DFT results

We ran r2SCAN+D3(BJ)-ATM on the (100) surface of SnTe5 (space group P2/m) (t_film = 5.5 Å) and found that its ionization energy is 5.7 eV.